Simulation summary

formula & symmetry & system & method & result \\
\hline
InGe2Te3 & Immm & +3% biaxial strain in the (001) plane & DFT-r2SCAN & longest Ge–neighbour distance in the first coordination sphere 3.095 angstrom; lattice strain perpendicular to the (001) planes -2.493 % \\
barium gallium germanide (Ba3Ga2Ge2) & Immm & +1.2% biaxial strain in the (001) plane & DFT-r2SCAN & longest Ge–neighbour distance in the first coordination sphere 2.608 angstrom; lattice strain perpendicular to the (001) planes -0.759 % \\
Ca2CuGe2 & C2/m & -0.5% uniaxial strain along [100] & DFT-r2SCAN & longest Ge–neighbour distance in the first coordination sphere 3.245 angstrom; ⟨ε⊥⟩ 0.103 % \\
Al4ZrGeS10 & Amm2 & +1% biaxial strain in the (100) plane & DFT-r2SCAN & longest Ge–neighbour distance in the first coordination sphere 2.543 angstrom; lattice strain perpendicular to the (100) planes -0.761 % \\
HfTiGe2O8 & Imm2 & -0.75% biaxial strain in the (001) plane & DFT-HSE06 & longest Ge–neighbour distance in the first coordination sphere 1.986 angstrom; lattice strain perpendicular to the (001) planes 0.504 % \\
PbGe4O9 & C2 & +3.6% uniaxial strain along [100] & DFT-r2SCAN & longest Ge–neighbour distance in the first coordination sphere 1.960 angstrom; ⟨ε⊥⟩ -1.004 % \\
GeSi7 & Cm & +0.8% biaxial strain in the (010) plane & DFT-r2SCAN & longest Ge–neighbour distance in the first coordination sphere 2.415 angstrom; lattice strain perpendicular to the (010) planes -0.354 % \\
Zr3Ge4 & Cmcm & +1% biaxial strain in the (100) plane & DFT-r2SCAN & longest Ge–neighbour distance in the first coordination sphere 3.007 angstrom; lattice strain perpendicular to the (100) planes -0.816 % \\
Ti2SiGe & C2/m & +0.5% biaxial strain in the (100) plane & DFT-r2SCAN & longest Ge–neighbour distance in the first coordination sphere 3.147 angstrom \\
lanthanum rhodium germanide (La3Rh4Ge4) & Immm & -1.5% biaxial strain in the (001) plane & DFT-r2SCAN & longest Ge–neighbour distance in the first coordination sphere 2.513 angstrom; lattice strain perpendicular to the (001) planes 1.512 % \\
Ge2N2O & Cmc2_1 & +2% uniaxial strain along [010] & DFT-PBEsol & longest Ge–neighbour distance in the first coordination sphere 1.842 angstrom; ⟨ε⊥⟩ -0.305 % \\
Ge3As2Sb & C2/m & -1.5% biaxial strain in the (001) plane & HSE06+D3 & longest Ge–neighbour distance in the first coordination sphere 2.656 angstrom; lattice strain perpendicular to the (001) planes -0.078 % \\